Simulation summary

K3MnS3 (space group P2_1/c)
functional: r2SCAN+rVV10
distance to the convex hull: 30 meV atom⁻¹
cohesive energy (E_coh): 3.46 eV atom⁻¹
density ρ: 2.36 g/cm³

La4Ga3 (space group R-3m)
functional: r²SCAN
ε_1 at 633 nm: -3.4
optical dielectric constant (imaginary part, 633 nm): 20

BaRuTeO6 (space group P312)
functional: r²SCAN
G-modulus: 39.3 GPa
E: 104 GPa
Poisson ratio (ν): 0.32
density ρ: 5.53 g/cm³
bulk modulus (K): 89.3 GPa
universal elastic anisotropy index: 1.3

LaNiAl5 (space group P4/mmm)
functional: r²SCAN
ΔE_f: -0.38 eV atom⁻¹